HSE06 hybrid DFT predicts that Ce on Ti's site in rutile TiO2 [P42/mnm] (remark: a charge may not be stable; not checked against measurements) has a maximum stable charge state of 2 e and a lower limit of the stable charge states of 0.00 e.